Calculated properties

| Formula | System | Theory | Remark | Result |
|---|---|---|---|---|
| (101) face of α-cristobalite SiO2 carrying 4.9 F per nm² and then 1.2 added HF per nm² | recoil ejection of H2O from the surface, H2O with no covalent bonds to the surface and its O 0.46 Å below the highest atom, kicked as a whole along the outward normal with 0.2623 eV, 1.63 nm² cell, 0 K, single trajectory | r2SCAN molecular dynamics | may be off, as the trajectory didn't conserve energy well | largest displacement in the slab (as the H2O comes clear) 0.57 Å |
| initially bare GaAs(110), then modified (added Cl: 3.0 per nm²) | recoil ejection of GaCl from the surface, kick along the outward normal to the group GaCl as a whole with ligands that it shared with its neighbours, which has 3 Ga-As and 1 Cl-Ga bonds to the surface and whose Ga lies 1.91 Å below the highest atom, 1.35 nm² cell at 0 K, one trajectory after a recoil of 5.882 eV | r2SCAN molecular dynamics | - | largest displacement in the slab (as the GaCl comes clear) 1.06 Å |
| initially clean Al(100) with 3.1 Cl atoms added per nm² | recoil ejection of AlCl from the surface, kick along the outward normal to the group fragment of 1 Al and 1 Cl as a whole, which has 1 Al-Al and 2 Al-Cl bonds to the surface and whose Al lies 1.87 Å below the highest atom, 1.27 nm² cell at 0 K, one trajectory after a recoil of 5.009 eV | r2SCAN molecular dynamics | - | largest displacement in the slab (as the fragment of 1 Al and 1 Cl comes clear) 1.77 Å |